First-principles data

Co2 Mn1 Ni2 Pt4 (No. 71) was studied in DFT-PBEsol, where its magnetic moment equals 1.0 μB/atom.

Within DFT-r2SCAN, HfZrTaTiO8 (P2) is found to have a magnetic moment of 0.1 μB/atom.

Na2 O3 U1 (No. 12) was studied in HISS, where its magnetic moment equals 0.3 μB/atom.

Within DFT-PBEsol, a (110) film of VRu (about 13 Å thick, with Co for the outermost Ru) is found to have a magnetic moment of 0.2 μB/atom.

Within DFT-r2SCAN, Co1 Fe1 Sn4 (100) (No. 97) (12.6 Å thick layer) is found to have a magnetic moment of 0.6 μB/atom.

Within vdW-DF2, Co1 In2 Sc3 (110) (No. 123) (6.7 Å thick layer) is found to have a magnetic moment of 0.1 μB/atom.

Within DFT-HSE06, Au4 Cr1 Pd4 (110) (No. 139) (11.9 Å thick layer) (remark: not the ground state) is found to have a magnetic moment of 0.4 μB/atom.

Within DFT-PBEsol, the (110) surface of USb (Fm-3m) (8.6 Å film) is found to have a magnetic moment of 1.4 μB/atom.